## bilayer of α-In2Se3 (fourfold side up) on α-In2Se3 (fourfold side down) in AbBcA AcBbA stacking, biaxial strain ε = +1%, site order: bottom to top, uppercase = anion
optB86b-vdW results
remark: not checked against measurements; sensitive to the choice of valence shells
energy relative to AbBcA BaCcB stacking: 118.86 meV per unit cell
interlayer spacing between the facing atomic planes: 3.791 Å